Computed values

| Formula | System | Method | Remark | Effective coordination number of Zr | Mean bond length at Zr sites [angstrom] | Effective coordination number of O | Mean bond length at O sites [angstrom] | Effective coordination number of Se | Mean bond length at Se sites [angstrom] |
|---|---|---|---|---|---|---|---|---|---|
| t-phase ZrO$_2$ (P42/nmc) anion-doped with Se on 3.12% of the anion sublattice | Zr$_{32}$O$_{62}$Se$_2$ supercell, zero stress | r²SCAN+rVV10 | the tetragonal cell is distorted, and is tetragonal only on average | 6.2 | 2.143 | 3.2 | 2.143 | 3.9 | 2.633 |